Formula & Space group & Theory & Remark & Surface energy γ [J/m^2] \\
\hline
TlPbZrTaO$_6$(0 1 0) surface & Pmn2$_1$, No. 31 & r²SCAN & perhaps lowered by a distortion & 0.8 \\